Calculated properties

| formula | symmetry | case | functional | remark | result |
|---|---|---|---|---|---|
| Au1 F4 Sr1 | I4/mcm, tetragonal | - | HISS | - | density of states within about 0.4 eV of the Fermi level 0.443 states/eV per atom |
| YZn2O6 | P-31m | - | WC | - | density of states within about 0.4 eV of the Fermi level 1.192 states/eV per atom |
| Fe8 Pt1 Ti3 | P3m1, trigonal | Va<sub>Ti</sub><sup>×</sup> center (next to 12 Fe and 4 Ti), 36-atom cell | DFT (PBEsol) | doubtful | density of states within about 0.4 eV of the Fermi level 1.167 states/eV per atom; spin polarisation near the Fermi level -7.13 %; net spin moment of the cell 26.5 μB; largest spin moment on one atom 1.505 μB |
| layered perovskite distrontium ruthenate | I4/mmm, tetragonal | Ca<sub>Ru</sub> center, 1 in 5 | HSE12 | doubtful: the average over energy may be far from the value at the Fermi level itself, and can even change the other way | density of states within about 0.4 eV of the Fermi level 0.184 states/eV per atom |
| Ir1 Ni7 | Fm-3m, cubic | - | r2SCAN meta-GGA | - | density of states within about 0.4 eV of the Fermi level 1.174 states/eV per atom; spin polarisation near the Fermi level -60.48 %; largest spin moment on one atom 0.925 μB |
| L21 MnCo<sub>2</sub>Sn | - | Bi<sub>Mn</sub> center, 1 in 8 | BEEF-vdW | - | density of states within about 0.4 eV of the Fermi level 0.389 states/eV per atom; spin polarisation near the Fermi level 43.79 %; net spin moment of the cell 38.1 μB; largest spin moment on one atom 3.299 μB |
| Y6SbP2S3 | C2/m | Te substituting for P, 12.5% Te | v2-sregTM | - | density of states within about 0.4 eV of the Fermi level 0.343 states/eV per atom |
| H1 Pd3 Tl1 | Pm-3m, cubic | Ge<sub>Tl</sub> center, 1 in 7 | DFT (PBEsol) | doubtful: the average over energy may be far from the value at the Fermi level itself, and can even change the other way | density of states within about 0.4 eV of the Fermi level 0.138 states/eV per atom |